Computed values

LDA run on SnGe2N4 in #11 (remark: doubtful: it includes the strain energy of another functional's geometry) finished: energy of mixing from Sn3N4 and Ge3N4 in the P63/m structure = 35.73 meV/atom